{"formula": "splitting of surface-bound C2H5 into surface-bound CH3CH and one hydrogen adatom on the silicon/titanium-terminated (131) face of C54 TiSi2 (a-axis shortest, c-axis longest)", "xc": "rev-vdW-DF2", "remark": "this method missed its lab check", "activation barrier from the adsorbed reactant [eV]": 0.70}